Simulation summary

Sc₄As₃Se (space group Cmmm), neutral point defect v_Se, 32-atom supercell | r2SCAN+D3(BJ)-ATM | density of states within about 0.4 eV of the Fermi level: 0.296 states/eV per atom
Pt₅Se₃S (space group P1) | r2SCAN | volume: 18 Å³ per atom
WMn2Si (space group Fm-3m), (110) surface, 6.1 Å film | r2SCAN | net magnetic moment: 0.7 μB per atom
Sn₃Si₅C₆Ge₂ (space group P1) | LDA | density of states within about 0.4 eV of the Fermi level: 0.144 states/eV per atom
YH₆Cu₃O₆Cl₃ (space group P3̄m1), point defect S_Cl (14-fold site), site fraction 1/6 | HSE06 (remark: not the ground state; doubtful) | theoretical widest gap near the Fermi level: 1.427 eV | theoretical gap between filled and empty levels: 1.427 eV | net spin moment of the cell: 5 μB | largest spin moment on one atom: 0.752 μB
Cu₂VSe₄ (space group P4̄2m) | r2SCAN+D3(BJ) | density: 5.120 g/cm³ | mean distance to the nearest neighbour: 2.320 Å | lattice constant a: 5.505 Å | lattice constant c: 5.287 Å | mean distance from Se to its 3 nearest neighbours: 2.351 Å
RbVBr₃ (space group P6₃/mmc), neutral point defect Va_Rb, 30-atom supercell, referenced to the pure elements | SevenNet-l3i5 (machine-learned potential) | formation energy: 2.0 eV
In₇GaSe₇S (space group Pm), neutral point defect v_In (site 2 of 7), 32-atom supercell, referenced to the pure elements | r2SCAN+D3(BJ) | formation energy: 2.9 eV
Pd₉Ag₂Sn (space group P4/mmm), neutral point defect v_Pd (site 3 of 4), 24-atom supercell | r2SCAN-L | density of states within about 0.4 eV of the Fermi level: 0.831 states/eV per atom
fcc Fe (space group Fm3̄m), point defect Ag_Fe, site fraction 1/27 | r2SCAN | lattice constant a: 3.672 Å | mean distance from the doped site to its 12 nearest neighbours: 2.620 Å | change in volume per atom: 1.514 %
LaYRuPd (space group F4̄3m), (110) face, 4.9 Å thick film | r2SCAN+SOC | density of states within about 0.2 eV of the Fermi level: 0.568 states/eV per atom
Bi₃PS₃ (space group P2₁/m), neutral point defect v_Bi (next to 3 P and 3 S), 28-atom supercell | r2SCAN | mean outward shift of the defect site's first shell of neighbours: 0.079 Å | largest shift of a host atom: 0.957 Å
Zr₂NiZn₃ (space group P6₃/mmc), (101̄0) face, 4.4 Å thick film | HSE06 (remark: doubtful: it includes the strain energy of another functional's geometry) | surface energy: 1.6 J/m²
ordered Zr₀.₄Ti₀.₆N (space group Immm), (010) face, 8.8 Å thick film | HSE06 | theoretical band gap: 0.0 eV
CdZn₄S₂Te₃ (space group R3m), (112̄0) face, 8.3 Å thick film | r2SCAN | ionization potential: 5.7 eV
Ta₂Ru₅As (space group Pbam), (100) face, 8.1 Å thick film | HSE06 | work function: 4.3 eV
K₅AuO₂Te (space group P4/mmm), point defect Pb_Au, site fraction 1/4 | PBEsol | net spin moment of the cell: 1 μB | largest spin moment on one atom: 0.066 μB
MnAu₂Al (space group P6₃/mmc), neutral point defect v_Al, 32-atom supercell | r2SCAN | mean outward shift of the defect site's first shell of neighbours: -0.014 Å | largest shift of a host atom: 0.058 Å
Na₆AsPS₈ (space group Pm) | PBEsol | reflectance at 589 nm: 14.22 % | refractive index at 589 nm: 2.211 | extinction coefficient at 589 nm: 0.004 | refractive index at 193 nm: 1.810 | extinction coefficient at 193 nm: 1.410
MgPb₃Sn₂Se₆ (space group P3m1), neutral point defect Pb_Se (site 6 of 6), 36-atom supercell, referenced to the pure elements | r2SCAN | formation energy: 3.5 eV
Ta₃B₂ (space group P4/mbm), point defect Te_B, site fraction 1/12 | r2SCAN+SOC | density of states within about 0.4 eV of the Fermi level: 0.247 states/eV per atom
Nb4CrN5 (space group I4/m), (100) surface, 10.3 Å film | PBEsol+DMFT | largest lasting moment of a d shell in the paramagnet: 3.766 μB | largest instantaneous moment of a d shell: 3.914 μB
ScGa₂N₃ (space group Cmc2₁) | HSE06 | volume: 12 Å³ per atom
KTlLiRhF6 (space group F-43m) | SevenNet-0 (machine-learned potential) | volume: 14 Å³ per atom
KGa₃ (space group F222), point defect Ge_Ga (4-fold site), site fraction 1/18 | r2SCAN | lattice constant a: 8.721 Å | lattice constant b: 8.896 Å | lattice constant c: 14.73 Å | mean distance from the doped site to its 4 nearest neighbours: 2.498 Å | change in volume per atom: -0.068 %
scheelite-type BaWO₄, point defect Ge_W, site fraction 1/4 | HSE06 | theoretical widest gap near the Fermi level: 3.844 eV | theoretical gap between filled and empty levels: 1.835 eV | net spin moment of the cell: 2 μB | largest spin moment on one atom: 0.633 μB
Mg₃In₂Ga, thin film exposing the (010) face, ~14 Å slab cut parallel to {110} of the tetragonal parent structure, with Pb occupying the outermost Ga sites | HISS (remark: doubtful) | density of states within about 0.2 eV of the Fermi level: 0.387 states/eV per atom
Hf2Pt9Ga (space group P4/mmm), neutral Hf vacancy, 24-atom cell | HISS | density of states within about 0.4 eV of the Fermi level: 0.503 states/eV per atom
Ba₄Ta₂O₉ (space group P6₃/m), point defect Ca_Ta, site fraction 1/4 | WC | net spin moment of the cell: 3 μB | largest spin moment on one atom: 0.872 μB
Fe₂Pt₃ (space group Fdd2), (100) face, 6.9 Å thick film | PBEsol+DMFT | largest lasting moment of a d shell in the paramagnet: 2.899 μB | largest instantaneous moment of a d shell: 3.034 μB
La2Ni3Si2 (space group C2/m) | r2SCAN+rVV10 (remark: doubtful: it includes the strain energy of another functional's geometry) | formation energy: -0.6 eV per atom
CuCd₂GaTe₄ (space group I4̄2m), point defect In_Cd, site fraction 1/8 | vdW-DF2 (remark: doubtful: it includes the strain energy of another functional's geometry) | substitution energy: 0.5 eV